Calculated properties

Compound	Theory	Remark	Activation barrier from the separately adsorbed reactants [eV]
CHCHCCHCH* + O* → CHCHCCHC* + OH* step on the (111) surface of Ni	r²SCAN+rVV10//rev-vdW-DF2	the same calculation in rev-vdW-DF2 missed its lab check	1.47
HI* + O* → OH* + I* on Mo(321)	optB88-vdW//rev-vdW-DF2	the same calculation in rev-vdW-DF2 missed its lab check	0.03
CH3* + O* → CH2* + OH* step on the (10-15) surface of Ru	rev-vdW-DF2	this method missed its lab check	1.43
reaction of adsorbed cyclo[CCCH2CH2CCCH2CH] with adsorbed O to adsorbed cyclo[CCCH2CHCCCHCH2] and OH on Ir(211)	RPBE//rev-vdW-DF2	-	1.82